First-principles data

HSE06 gives MgZn2Se3 (Cc) an enthalpy of formation of -1.04 eV atom⁻¹.
r²SCAN gives Hf₂TiN₃ (No. 186) an enthalpy of formation of -1.88 eV atom⁻¹.
HSE06 gives Sr₂SnS₅ (No. 18) an enthalpy of formation of -1.35 eV atom⁻¹.
r²SCAN predicts that Y2AsS (R-3m) has an enthalpy of formation of -2.08 eV atom⁻¹.
HSE06 predicts that La2MgO4 (Cmce) has an enthalpy of formation of -3.26 eV atom⁻¹.
r²SCAN gives PbS (Pm-3m) an enthalpy of formation of -0.41 eV atom⁻¹. When PbS (Fm-3m) is measured, the formation enthalpy is -0.518 eV/atom (298 K).
r2SCANh predicts that chromium(II) orthosilicate (No. 70) has an enthalpy of formation of -2.45 eV atom⁻¹.
r2SCAN+U predicts that CaCoSi2O6 (C2/c) has an enthalpy of formation of -2.89 eV atom⁻¹.
r²SCAN gives Ca₂Mn₂C₃ (No. 12) an enthalpy of formation of -0.09 eV atom⁻¹.
r²SCAN predicts that GdFe₄B (No. 191) has an enthalpy of formation of -0.16 eV atom⁻¹.
r2SCAN+rVV10 gives C₂SF₆ (No. 11) an enthalpy of formation of -1.15 eV atom⁻¹.
r²SCAN gives Ca₃Ag₄Al₇ (No. 12) an enthalpy of formation of -0.29 eV atom⁻¹.
r²SCAN gives Ti₂NbSi (No. 86) an enthalpy of formation of -0.50 eV atom⁻¹.
r²SCAN predicts that HfZn₃ (No. 221) (no spin) has an enthalpy of formation of -0.22 eV atom⁻¹.
r²SCAN gives ordered Cs₀.₅Na₀.₅B₅O₉H₂ (No. 7) an enthalpy of formation of -2.33 eV atom⁻¹.
r2SCAN+rVV10 gives K₄BeAs₂ (No. 166) an enthalpy of formation of -0.55 eV atom⁻¹.
HSEsol predicts that barium metatantalate (No. 162) has an enthalpy of formation of -3.18 eV atom⁻¹.
r²SCAN predicts that Li₂HfWO₆ (No. 146) has an enthalpy of formation of -2.79 eV atom⁻¹.
r²SCAN gives indium manganite (No. 194) an enthalpy of formation of -1.97 eV atom⁻¹.
r2SCAN+U predicts that HgCrO(PO₄) (No. 15) has an enthalpy of formation of -1.99 eV atom⁻¹.
r²SCAN predicts that Li₆ZnO₄ (No. 137) has an enthalpy of formation of -1.94 eV atom⁻¹.
r²SCAN predicts that chalcopyrite copper indium diselenide (No. 122) has an enthalpy of formation of -0.56 eV atom⁻¹. Measurements on CuInSe2 (I-42d) find a formation enthalpy of -200 kJ/mol.
r²SCAN predicts that Fe5Ge (P4/mmm) has an enthalpy of formation of 0.01 eV atom⁻¹.
r²SCAN gives MgCd2Te3 (Cc) an enthalpy of formation of -0.73 eV atom⁻¹.